When Ni on Ga's site in beta-Ga2O3 (C2/m) (charge -1, spin 1, on the Ga site with 6 O at a mean 2.00 Å, about Cs symmetry, nucleus: Ga with 4 O at 1.80 to 1.88 Å, 3.35 Å from the atom with the most spin, mean of 2 alike) is calculated with DFT-HSE06 (remark: the isotropic part lacks core polarization), the isotropic ⁶⁹Ga hyperfine coupling a is 7.07 MHz and the axial ⁶⁹Ga hyperfine coupling b (A∥ = a + 2b) is 0.62 MHz.

When the anatase polymorph of TiO2 with 1 La and 1 Ta incorporated substitutionally at Ti sites for every 16 formula units (most stable configuration found, fully relaxed cell) is calculated with DFT (LDA) (remark: the same calculation in r2SCAN+rVV10 missed its lab check; the rutile cell is partly reconstructed; the rutile cell can't hold a distortion that may lower it; these methods wrongly put other TiO2 phases below rutile), the energy relative to the rutile phase is -25.4 meV per formula unit.

We ran LAK on r2SCAN geometries on an O atom (bonded to 2 In and 1 Zn at 1.90 to 2.07 Å) in amorphous indium gallium zinc oxide with an atomic ratio of In:Ga:Zn = 1:1:4 (quenched structure 2, no defects) (remark: such values missed their lab check; a learned potential made the glass) and found that its quadrupole coupling C_Q of ¹⁷O is 4.16 MHz.

When Si-N bond breaking in silicon nitride (modeled by the cluster Si(NH2)3-NHSiH3) by an aqueous HF/HOAc etchant (associative reaction path, 1 M etchant as a preformed complex, 3 added explicit waters) is calculated with PBE0-D3(BJ)/SMD//B3LYP-D4 (remark: this method missed its lab check; probably overstates the barrier, as another protonated group would leave first; ωB97M-V's Si-N barriers are far below those from measured etch rates), the Gibbs energy barrier at 25 °C (largest rise from the reactants or any minimum reached first) is 31.3 kJ/mol and the log10 of the Eyring rate per bond in s⁻¹ (25 °C, 1 mol/L of preassociated etchant) is 7.3.

When an O atom (bonded to 1 In, 1 Ga and 1 Zn; 2.76 Å from the defect) at an O vacancy holding two H (charge 0; as two H on metals; the missing O was bonded to 2 In, 1 Ga and 1 Zn; nearest metals Ga at 1.8 Å, In at 2.2 Å, In at 2.3 Å, Zn at 2.3 Å and In at 3.6 Å) in amorphous InGaZnO4 cooled from the melt at 270 K/ps is calculated with HSE06 on r2SCAN geometries (remark: such values missed their lab check; a learned potential made the glass), the quadrupole coupling C_Q of ¹⁷O is -2.68 MHz.

We ran B2GP-PLYP-D3(BJ)//ωB97X-D3(BJ) on dissociative attachment of a free electron to an isolated PbCl molecule producing Pb and Cl⁻ (remark: not checked against measurements; an atom's spin-orbit lowering may be too small) and found that its thermochemical threshold energy at 0 K is -0.22 eV.

We ran PBEsol on HSE06 geometries on a Si dangling bond (backed by three Si, a centre of the Pb family) (charge 0; spin moment 1 μB; 1.3 Å into the Si from the interface; nearest its centre are Si at 0.0 Å, Si at 2.3 Å and Si at 2.3 Å) in a stack of SiO2 on Si(001) (model 4) (remark: atoms' shifts narrowly missed their lab check; one small model of the interface) and found that its initial-state Si 2p binding-energy shift caused by the defect (mean over 3 atoms 3.8 Å from the defect's centre) is 0.00 eV, its initial-state O 1s binding-energy shift caused by the defect (one atom 3.8 Å from the defect's centre) is 0.01 eV, its initial-state Si 2p binding-energy shift caused by the defect (mean over 4 atoms 3.9 Å from the defect's centre) is 0.01 eV and its initial-state O 1s binding-energy shift caused by the defect (one atom 4.1 Å from the defect's centre) is -0.01 eV.

When the reaction Si4H10(g) → Si2H5* + Si2H5* (dissociative adsorption) at two neighbouring rebonded atoms at a step's foot (bare Si and bare Si) on Si(001)-(2×1):H surface with SB steps of the rebonded type, bare only at the reaction site (4.73 nm² surface cell) is calculated with RPBE//r2SCAN+rVV10 (remark: r2SCAN+rVV10 missed its lab check on barriers; a barrierless path may exist; a lower path may exist), the activation barrier (from the adsorbed state) is 0.31 eV, the transition-state energy (relative to the separated reactants) is 0.51 eV, the reverse barrier is 2.12 eV and the overall barrier (largest rise from any state to a later one) is 0.51 eV.